{"compound": "gaseous ReO3Me", "system": "name: methyltrioxorhenium", "method": "ωB97X-D3(BJ)", "Re(center)–O(ligand) distance [Å]": 1.692, "r(Re-C) [Å]": 2.077, "smallest ∠(C–Re–O) [°]": 105, "maximum C–Re–O valence angle [°]": 106, "bond angle ∠(O–Re–O) [°]": 113}
{"compound": "a-InGaZnO (In:Ga:Zn = 2:1:1)", "system": "Zn atom (neighbours O at 1.93, 2.00, 2.00, 2.10 and 2.28 Å; nearest metal In at 3.02 Å), defect-free, melt-quenched sample 3", "method": "HSE06 ΔSCF on r2SCAN geometries", "remark": "not checked against measurements; a learned potential made the glass", "Zn 2p core-level shift (CLS) from the mean Zn binding energy in the pristine film [eV]": -0.23}
{"compound": "unsupported (-101) nanosheet comprising 10 cationic layers of m-HfO2 (P21/c)", "system": "unpassivated", "method": "PBEsol on r2SCAN+rVV10 geometries", "remark": "not checked against measurements", "surface formation energy (mean of both faces) [J m-2]": 1.50, "ΔE vs. bulk monoclinic (P21/c) [meV per cation]": 323.7, "absolute electrostatic potential energy difference between the vacuum regions on either side of the slab [eV]": 0.01}
{"compound": "polar orthorhombic (Pca21) HfO2 with Al on 6.25% of the cation sites and Ta on 6.25% of the cation sites", "system": "stress-free, one quasi-random Hf28Al2Ta2O64 cell, single domain, axis 1 the long one and 3 along the polarization as counted from fluorite", "method": "GGA-PBEsol", "remark": "not checked against measurements", "piezoelectric stress constant e33 [C/m²]": -1.51, "piezoelectric stress constant e31 [C/m²]": -2.27, "piezoelectric stress constant e32 [C/m²]": -1.60, "piezoelectric stress constant e15 [C/m²]": -0.39, "piezoelectric stress constant e24 [C/m²]": 0.72}